Calculated properties

crystal	symmetry	system	functional	remark	result
Pb2Sn3HgTe6	P-1, #2	neutral Te vacancy (next to 2 Hg, 1 Pb and 3 Sn), 36 atoms/cell	r2SCAN meta-GGA	-	D(E) averaged from about 0.4 eV below to about 0.4 eV above EF 0.281 states/eV per atom
Pt2Fe2NiSi2	Cm, #8	-	HSE06 hybrid DFT	-	D(E) averaged from about 0.4 eV below to about 0.4 eV above EF 0.234 states/eV per atom; spin polarization P close to the Fermi level 9.13 %; largest local spin magnetic moment μ_spin 3.253 μB
Hf2Zr3C2N3	Cm, #8	neutral N vacancy (site 2 of 3), 30 atoms/cell	HSE06 hybrid DFT	-	D(E) averaged from about 0.4 eV below to about 0.4 eV above EF 0.223 states/eV per atom
Mg5AgZn2	Fmmm, #69	neutral Ag vacancy, 32 atoms/cell	DFT (PBEsol)	-	D(E) averaged from about 0.4 eV below to about 0.4 eV above EF 0.336 states/eV per atom
TaMo4Si3	C2/c, #15	-	DFT (PBEsol)	-	D(E) averaged from about 0.4 eV below to about 0.4 eV above EF 0.631 states/eV per atom
A15 Nb3Ge	Pm-3n, #223	Y dopant on a Nb site, 1 out of 24	mBEEF	doubtful: the average over energy may be far from the value at the Fermi level itself, and can even change the other way	D(E) averaged from about 0.4 eV below to about 0.4 eV above EF 1.000 states/eV per atom
SrNb5O8	P4/m, #83	Zr dopant on a Nb site (4-fold site), 1 out of 10	r2SCAN meta-GGA	doubtful: the average over energy may be far from the value at the Fermi level itself, and can even change the other way	D(E) averaged from about 0.4 eV below to about 0.4 eV above EF 0.198 states/eV per atom
CaFe2Ni3	P6/mmm, #191	-	r2SCAN meta-GGA	-	D(E) averaged from about 0.4 eV below to about 0.4 eV above EF 0.516 states/eV per atom; spin polarization P close to the Fermi level -49.22 %; largest local spin magnetic moment μ_spin 3.023 μB
NiAu2Zn	P4/mmm, #123	neutral Ni-on-Au antisite, 32 atoms/cell	r2SCAN+rVV10	-	D(E) averaged from about 0.4 eV below to about 0.4 eV above EF 0.489 states/eV per atom
FeSi-type PdAl	-	Mg dopant on a Pd site, 1 out of 16	HSE06 hybrid DFT	-	D(E) averaged from about 0.4 eV below to about 0.4 eV above EF 0.141 states/eV per atom
MoPd2Au2	P-3m1, #164	neutral O interstitial defect, 35 atoms/cell	r2SCAN meta-GGA	-	D(E) averaged from about 0.4 eV below to about 0.4 eV above EF 0.649 states/eV per atom
Sr7Ag3	P63mc, #186	Li dopant on an Ag site, with 8.33% lithium	r2SCAN meta-GGA	-	D(E) averaged from about 0.4 eV below to about 0.4 eV above EF 0.860 states/eV per atom
Ta2GaC	R3m, #160	Zn dopant on a Ga site, with 25% zinc	DFT-LDA	-	D(E) averaged from about 0.4 eV below to about 0.4 eV above EF 0.319 states/eV per atom
Y3ZrAs4	Cmmm, #65	-	r2SCAN+SOC	-	D(E) averaged from about 0.4 eV below to about 0.4 eV above EF 0.250 states/eV per atom
ZrCuAl2	C2/m, #12	Ti dopant on a Zr site (16-fold site), 1 out of 9	r2SCAN meta-GGA	-	D(E) averaged from about 0.4 eV below to about 0.4 eV above EF 0.303 states/eV per atom
TiTaMo2	P4/mmm	Sc substituting for Ta, 1 in 8	r2SCAN+SOC	-	D(E) averaged from about 0.4 eV below to about 0.4 eV above EF 1.236 states/eV per atom